We ran DFT-r2SCAN on Ta at the (10-13)[1-210] symmetric tilt grain boundary of hcp Ru (on a Ru site at a distance of 2.3 Å from the grain boundary plane, 1 solute atom per 0.67 nm² of boundary) (remark: this method missed its lab check) and found that its dopant or impurity segregation energy, bulk Ru substitutional site as zero (negative if trapped) is -0.14 eV.